optB88-vdW//rev-vdW-DF2 gives CH3CH(CH3)OH* dissociation to CH3CH(CH3)O* + H* on Br/Mo(110) with 5.3 Br atoms/nm² (1.12 nm² surface supercell) (remark: the same calculation in rev-vdW-DF2 missed its lab check on clean surfaces' barriers; any barrier to entering the layer is left out) a saddle-point energy with respect to the gaseous reactant of -0.37 eV.

RPBE//rev-vdW-DF2 gives the reaction Ru(tmm)(CO)3* → Ru(tmm)(CO)2* + CO* on Ru(10-15) precovered with 2.4 tmm per nm² (1.69 nm² cell, tmm: trimethylenemethane) a saddle-point energy with respect to the gaseous reactant of 0.98 eV.

optB88-vdW//rev-vdW-DF2 gives the reaction Ir(EtCp)(CO)2* → Ir(cyclo[C(CHCH3)CHCHCHCH])(CO)2* + H* on Ir(111) precovered with 1.9 (EtCp) per nm² (1.61 nm² surface supercell) (remark: the same calculation in rev-vdW-DF2 missed its lab check on clean surfaces' barriers) a saddle-point energy with respect to the gaseous reactant of -2.54 eV and a TS energy shift, covered minus clean surface, gas-referenced of 0.45 eV.

r2SCAN+rVV10//rev-vdW-DF2 predicts that HCHO* → HCO* + H* on Rh(111) precovered with 1.3 hfac nm⁻² (1.57 nm² cell, hfac: hexafluoroacetylacetonate) (remark: the same calculation in rev-vdW-DF2 missed its lab check on clean surfaces' barriers; any barrier to entering the layer is left out; the slab's lower magnetic state isn't used) has a saddle-point energy with respect to the gaseous reactant of -1.34 eV.